First-principles data

Formula, Symmetry, Case, Theory, Result
tetragonal ScSbO₄, "I4₁md, #109", -, PBE, ρ_calc 5.21 g/cm^3; E_hull (compound itself excluded from the hull) -97 meV per atom; cohesion energy 5.48 eV atom⁻¹
monoclinic Cs₃RbSi₄, "Cc, #9", no spin, r2SCAN, ρ_calc 3.19 g/cm^3; cohesion energy 2.83 eV atom⁻¹
monoclinic MgTi₂TaN₅, "Cm, #8", -, r2SCAN+rVV10, cell volume per atom 11.1 Å³ per atom
chalcopyrite-type CuPN₂, -, -, r2SCAN+rVV10, ΔE_f -0.33 eV atom⁻¹
rhombohedral Al(SeO₃)Br·6H₂O, "R3c, #161", -, HSE06, computed minimum direct band gap 5.79 eV
trigonal Rb₂Yb₂Pt₇, "P3̄m1, #164", -, r2SCAN, ΔE_f -0.70 eV atom⁻¹
orthorhombic CaO₆, "Ccce, #68", -, r2SCAN, highest magnetic moment on any atom 0.32 μ_B; J_s 0.00 T; min(E_non-FM) − E_FM -3.3 meV per magnetic atom
tetragonal Li₂NiCu₃Ge₂, "P4/nmm, #129", -, the RPA on formation and cohesion (on PBEsol's orbitals), formation energy from exact exchange plus RPA correlation (EXX+RPA) -0.23 eV atom⁻¹
monoclinic La₂OS₂, "P2₁/c, #14", -, r2SCAN, cell volume per atom 22.8 Å³ per atom
RbLiMnTe2, I-4m2, -, r2SCAN+rVV10, modulus of elasticity in shear 13.4 GPa; elastic modulus 34 GPa
orthorhombic LaAsTe, "Pnma, #62", -, PBE, ρ_calc 6.55 g/cm^3; E_hull (compound itself excluded from the hull) -57 meV per atom; cohesion energy 4.51 eV atom⁻¹
RhB, P63/mmc, (10-10) surface, r2SCAN, γ_surf 2.57 J m⁻²